formula & system & theory & remark & charge state with the lowest formation energy at every Fermi level in the GaN gap [e] \\
\hline
H interstitial near the Si$_{3}$N$_{4}$/GaN(1$\bar{1}$00) interface & site in a-Si$_{3}$N$_{4}$ at 1.3 Å from interface no. 2, bound to 1 N in the +1 state and to 1 Si in the -1 state & hybrid DFT (HSE06) & one site in one model; shallow levels aren't counted; its depth differs with its charge & 1 \\